Calculated properties

VCo2Si3 in R3m, +1.5% uniaxial strain along [0001], other dimensions held | vdW-DF2 | electronic DOS in a window of about ±0.2 eV centered on the Fermi energy 0.438 states/eV per atom
TaPt2S3Se3 in Cm, under biaxial strain of +1.2% in the (100) plane | HSE06+D3(BJ) | electronic DOS in a window of about ±0.2 eV centered on the Fermi energy 0.308 states/eV per atom